DFT-HSE06 gives Hf4AuZnC2 in P-6m2, hexagonal a N(E) within ~0.2 eV of EF of 0.409 states/eV per atom. DFT-PBEsol predicts that Hf2TiMoN2 in Amm2 has a lowest zone-center optical phonon frequency (negative if imaginary) of -36.52 1/cm. DFT-PBEsol gives a film with its surfaces parallel to the (001) planes of LuVO4 (about 8 Å thick (on the ordered crystal's own axes), with Se for the outermost O) a work function φ of 4.84 eV. RS-DDH predicts that YLu2ScO6 in R3 has a calculated widest DOS gap near the Fermi level EF of 6.865 eV and a calculated gap between the highest occupied and lowest unoccupied levels of 6.865 eV. DFT-HSE06 gives the (11-20) facet of TiNbMo4Ru2 in R-3m, rhombohedral (11.0 Å film) a work function φ of 4.57 eV. DFT-r2SCAN gives Sr substituting for Y in Ba2YB2O6Cl in P21/m (1 in 4) a calculated widest DOS gap near the Fermi level EF of 4.619 eV and a calculated gap between the highest occupied and lowest unoccupied levels of 0.048 eV. DFT (LDA) predicts that Co5Cu2 in R-3m, rhombohedral has a N(E) within ~0.2 eV of EF of 1.001 states/eV per atom, a spin polarization P close to the Fermi level of -64.61 % and a largest local spin magnetic moment μ_spin of 1.575 Bohr magnetons. DFT-HSE06 gives a neutral Pt-on-Ca antisite defect (Pt(Ca)) in CaPtAl in Pbcm, orthorhombic (24-atom cell, from the pure elements) (remark: doubtful: it includes the strain energy of another functional's geometry) a formation energy E_f of 0.86 eV.